Simulation summary

La2RuAlO6 [R-3], (11-20) surface, 11.1 Å film / HSE06 / magnetic moment 0.10 μB per atom
CrIrCo2 [Cmcm, no. 63] / N12 / magnetic moment 0.15 μB per atom
(010)-oriented TiMnSb surface [Pnma, no. 62], 3.8 Å slab / PBEsol (remark: doubtful) / magnetic moment 0.57 μB per atom
(100)-oriented O'3-sodium nickel oxide surface, 7.5 Å slab / r2SCAN / magnetic moment 0.25 μB per atom
calcium ferrate(IV) [Pnma, no. 62] / HSE06 / magnetic moment 0.80 μB per atom
(001)-oriented Fe3Si4 surface [C2/m, no. 12], 4.4 Å slab / r2SCAN / magnetic moment 0.67 μB per atom
(110)-oriented zircon dysprosium vanadate surface, 5.0 Å slab / PBEsol / magnetic moment 0.83 μB per atom
MnBe5Te6 [Cm, no. 8] / r2SCAN / magnetic moment 0.42 μB per atom
Rh4CoAl5 [P4/mmm, no. 123] / HSE06 / magnetic moment 0.09 μB per atom
MgLa2MnO6 [R-3], (11-20) surface, 5.5 Å film / r2SCAN / magnetic moment 0.30 μB per atom
GdZnAsO [P4/nmm, no. 129] / LDA+U / magnetic moment 1.75 μB per atom
NdAlSi2 [P-3m1, no. 164] / HSE06 / magnetic moment 0.78 μB per atom
(110)-oriented B2 GdAl surface [Pm-3m, no. 221], 5.1 Å slab / rMS-RPBEl / magnetic moment 3.89 μB per atom
Ta2W, film, in (110) orientation,, approximately 9 Å thick, {611} in cubic notation, with manganese replacing the outermost tungsten / WC / magnetic moment 0.30 μB per atom
EuHg [Pm-3m, no. 221] / HSE06 / magnetic moment 3.55 μB per atom
Tl2MnBrCl5 [I4mm, no. 107] / vdW-DF-cx / magnetic moment 0.33 μB per atom
Cs2MnBr6 [Fm-3m] / PBEsol / magnetic moment 0.33 μB per atom
NpAl4 [Imma, no. 74] / PBEsol (remark: not the ground state) / magnetic moment 0.82 μB per atom
Fe2NiTe2 [Ibam, no. 72] / r2SCAN+D3(BJ) / magnetic moment 1.42 μB per atom
(10-11)-oriented HfFe6Sn6 surface [P6/mmm, no. 191], 8.1 Å slab / mBEEF (remark: not the ground state) / magnetic moment 1.16 μB per atom
Pb2UCoO6 [Fm-3m, no. 225] / OFR2 / magnetic moment 0.10 μB per atom
Fe4RhPt [P2/m, no. 10] / r2SCAN / magnetic moment 2.25 μB per atom
URuGa [P-62m, no. 189] / LDA / magnetic moment 0.42 μB per atom
(100)-oriented GdOs2Si2 surface [I4/mmm, no. 139], 4.1 Å slab / HSE06 / magnetic moment 1.63 μB per atom
(001)-oriented LiUN2 surface [I4_1/amd, no. 141], 8.3 Å slab / PBEsol+D3(BJ) / magnetic moment 0.25 μB per atom
FeCo5Ni12 [Cmmm], (100) surface, 10.4 Å film / HSE12 (remark: doubtful: the cells may be in different spin or electronic states, so their differences needn't come from the stated change) / magnetic moment 1.35 μB per atom
manganese disilicide [I4/mmm, no. 139] / BLYP+SOC / magnetic moment 0.31 μB per atom
LaIrCoO6 [P312], (11-20) surface, 10.1 Å film / r2SCAN+rVV10 (remark: doubtful: the run may have ended in a false, metastable or unconverged electronic or spin state) / magnetic moment 0.32 μB per atom
Fe5Ag2Pt2Ni [Pmm2] / HSE06 / magnetic moment 1.74 μB per atom
Fe2P2O7 [C2/m], (010) surface, 4.0 Å film / HLE16 / magnetic moment 0.73 μB per atom
ScZrZn3, (010) film, about 13 Å thick (on the ordered crystal's own axes), with Er for the outermost Sc / PBEsol / magnetic moment 0.50 μB per atom
(001)-oriented NiVO4 surface [C2/m, no. 12], 12.0 Å slab / r2SCAN / magnetic moment 0.17 μB per atom